DFT results

An In atom (bonded to 5 O at 2.07 to 2.42 Å) in a-In-Zn-O (cation ratio In:Zn = 1:1) (non-defective cell, melt-quench realization 7) was studied in LAK on r²SCAN geometries (remark: such values missed their lab check, which had only other elements; a learned potential made the glass), where its ¹¹⁵In quadrupolar coupling constant C_Q equals -181 MHz. Within r²SCAN+rVV10, freestanding 1T-PtS2 monolayer with one In adatom (remark: not checked against measurements) is found to have a binding energy of the free neutral atom to the sheet (positive if bound) of 1.89 eV. Within LAK on r²SCAN geometries, an O atom (bonded to 3 In and 1 Zn; 2.90 Å from the defect) at an O vacancy holding two H (charge +2; as one H on metal and a hydroxyl; the missing O was bonded to 3 In; nearest metals In at 2.1 Å, In at 2.1 Å, In at 2.2 Å, In at 3.0 Å and In at 3.5 Å) in a-InGaZnO (In:Ga:Zn = 4:1:1) (remark: such values missed their lab check; a learned potential made the glass; the structure isn't a minimum in HSE06) is found to have a ¹⁷O quadrupole coupling C_Q (eQV_zz/h) of -3.17 MHz. An O atom (bonded to 2 In and 2 Zn at 1.94 to 2.28 Å) in a-InGaZnO (In:Ga:Zn = 2:1:3) (non-defective cell, melt-quench realization 4) was studied in r²SCAN with semicore states (remark: such values missed their lab check; a learned potential made the glass), where its ¹⁷O quadrupole coupling C_Q (eQV_zz/h) equals 2.30 MHz. Within RPBE//r²SCAN+rVV10, the reaction Zn* + DME(g) → Zn(DME)* (DME = 1,2-dimethoxyethane) at a top Zn atom (originally bonded to 5 F) on ZnF2(110) (1.65 nm² cell) (remark: not checked against measurements) is found to have a reaction energy of ligand uptake of -0.25 eV. A Zn atom (bonded to 4 O; 3.95 Å from the defect) at an O vacancy (charge 0; the missing O was bonded to 1 In and 3 Zn; nearest metals Zn at 1.3 Å, Zn at 1.5 Å, Zn at 2.1 Å, In at 2.6 Å and In at 3.4 Å) in a-In-Zn-O (cation ratio In:Zn = 1:5) was studied in r²SCAN (remark: such values missed their lab check; a learned potential made the glass; includes a lasting rearrangement of the glass), where its QCC C_Q for Zn-67 equals 24.1 MHz and its asymmetry ηQ of the quadrupole coupling tensor equals 0.44. an O vacancy near the interface of SiO2 on the ±c polar faces of 4H-SiC (1.2 Å into the amorphous SiO2 from interface 2, the C face, (000-1), of 4H-SiC against SiO2, total charge 0, reaction: among the atoms of Si-Si + H2, a step that breaks H-H and forms Si-H and Si-H) was studied in HSE06 + transition-state theory with a kT/h prefactor (remark: one path at one site in one model; a more direct path may be much lower; not checked against measurements), where its log10 of the zero-point-energy-corrected forward reaction frequency in Hz (s⁻¹) at 125 °C equals 1.8, its log10 of the zero-point-energy-corrected forward reaction frequency in Hz (s⁻¹) at 400 °C equals 6.6, its log10(k_rev/s⁻¹) with zero-point energy correction at 125 °C equals -21.9 and its log10(k_rev/s⁻¹) with zero-point energy correction at 400 °C equals -7.4. C on O's site next to Nb on Hf's site in monoclinic HfO2 [P21/c] (charge 0, spin 1/2, on the O site with 4 Hf at a mean 2.20 Å, about C1 symmetry, nucleus: O with 3 Hf at 2.14 to 2.24 Å and 1 Nb at 2.23 Å, 2.53 Å from the atom with the most spin) was studied in HSE06 (remark: this charge is never the stable one), where its oxygen-17 hyperfine interaction tensor eigenvalue closest to zero equals -17.7 MHz, its principal component of A(¹⁷O) with the second-largest magnitude equals -18.3 MHz, its ¹⁷O HFC principal value Aii (greatest in magnitude) equals -51.1 MHz and its core spin-polarisation contribution to A_iso(¹⁷O) equals 8.62 MHz.